Computed values

MoTe$_4$Br, 2D form, uniaxially strained in-plane by +2%, normal to a shortest lattice vector, remaining dimensions unchanged; PBE; ionization potential 4.94 eV
As$_6$SSe$_4$Te$_4$, 2D form, in the unit cell of Sb$_6$SSe$_4$Te$_4$; PBEsol (remark: doubtful: a control may not isolate what it is meant to, or may not be quite as described); ionization potential 5.54 eV
FeCrBr$_6$, 2D form, ε$_{biax}$ = -0.8% in plane; PBE (remark: not the ground state); ionization potential 6.50 eV
GeSb$_2$Se$_2$Te$_2$, 2D form, +1.5% uniaxial strain along the shortest lattice vector, other dimensions fixed; HSE06@PBE (remark: doubtful); ionization potential 6.20 eV
Ge2SSe, sheet, +0.5% biaxial strain in its plane; rev-vdW-DF2; ionization potential 4.83 eV
TiZrPtS$_6$, 2D form, ε$_{biax}$ = +1.5% in plane; PBE; ionization potential 6.28 eV
Sb$_2$SeTe$_2$, 2D form, ε$_{biax}$ = -1% in plane; PBE (remark: doubtful); ionization potential 5.46 eV
MoWO$_6$, 2D form, ε$_{biax}$ = +0.75% in plane; PBEsol+U (remark: doubtful); ionization potential 7.89 eV
HgCdBr$_4$, 2D form; r²SCAN; ionization potential 7.48 eV
GeSnSe$_4$, 2D form; LDA; ionization potential 5.87 eV
GeSSe, 2D form; RPBE (remark: doubtful); ionization potential 6.05 eV
W$_3$S$_5$Se, 2D form, +2.25% uniaxial strain along the shortest lattice vector; BLYP (remark: doubtful); ionization potential 5.21 eV